SrMg5P4 (P-3m1) | r²SCAN+rVV10 | hole effective mass mh* harmonically averaged over directions: 0.358 mₑ
ZnIn4P4Se (R3m) | PBEsol | hole effective mass mh* harmonically averaged over directions: 0.143 mₑ
CaHfIrAl (F-43m) | r2SCAN (remark: doubtful: two programs disagree under PBEsol) | hole effective mass mh* harmonically averaged over directions: 0.641 mₑ
CdInGaSe2Te2 (C2) | AM05 | hole effective mass mh* harmonically averaged over directions: 0.242 mₑ
InGaSTe2 (Cc) | r2SCAN | hole effective mass mh* harmonically averaged over directions: 0.416 mₑ | max. Γ phonon freq. (computed cell): 368.7 cm^-1 | mixing energy relative to Ga2STe2 and In2STe2 in the Cc structure: 1.244 meV atom⁻¹
AgInGeTe2S2 (C2) | r2SCAN (remark: doubtful) | hole effective mass mh* harmonically averaged over directions: 0.948 mₑ
Zn6Se2Te3S (P1) | r2SCAN | hole effective mass mh* harmonically averaged over directions: 0.271 mₑ | arithmetic mean of the Voigt and Reuss shear moduli: 28.14 GPa | VRH-averaged elastic modulus E: 72.67 GPa | max. Γ phonon freq. (computed cell): 280.7 cm^-1 | mixing energy relative to Zn3SeTe2 and Zn3SeS2 in the Cc structure: 20.00 meV atom⁻¹ | Poisson's ratio (Voigt–Reuss–Hill average): 0.291
Cs2H2FI3 (Fmm2) | optB88-vdW | hole effective mass mh* harmonically averaged over directions: 0.669 mₑ
SrPbS2O8 (P-3m1) | PBEsol | hole effective mass mh* harmonically averaged over directions: 1.430 mₑ | arithmetic mean of the Voigt and Reuss shear moduli: 16.20 GPa | VRH-averaged elastic modulus E: 44.38 GPa | second-order elastic constant C11: 83.74 GPa | second-order elastic constant C12: 44.14 GPa
SrMg2S3 (P-3m1) | optB88-vdW | hole effective mass mh* harmonically averaged over directions: 0.494 mₑ
Cd5ZnS5Se (P3m1) | r2SCAN | hole effective mass mh* harmonically averaged over directions: 0.401 mₑ
ordered Cs0.5Rb1.5Se (P-4m2) | vdW-DF | hole effective mass mh* harmonically averaged over directions: 2.401 mₑ
K4Br2IClF4 (Amm2) | r²SCAN+SOC (remark: doubtful) | hole effective mass mh* harmonically averaged over directions: 1.901 mₑ
Lu3AuO6 (P-1) | PBEsol (remark: doubtful) | hole effective mass mh* harmonically averaged over directions: 1.649 mₑ
RbK4CuO2Te (P4/mmm) | r²SCAN+D4 (remark: doubtful) | hole effective mass mh* harmonically averaged over directions: 3.311 mₑ
ordered Mg0.8Zn0.2Se (I-4m2) | PBEsol | hole effective mass mh* harmonically averaged over directions: 0.491 mₑ | arithmetic mean of the Voigt and Reuss shear moduli: 16.95 GPa | VRH-averaged elastic modulus E: 45.77 GPa | second-order elastic constant C11: 80.01 GPa | second-order elastic constant C12: 28.07 GPa